First-principles data

We ran HSE06 on a (100)-oriented film of Zr4PtCu (about 10 Å thick, with Nb for the outermost Zr) and found that its work function Φ is 3.93 eV.

We ran HSE06 on Mn2SnF6 [P-31m, no. 162] and found that its lattice constant a is 5.590 angstrom and its lattice parameter c is 5.089 angstrom.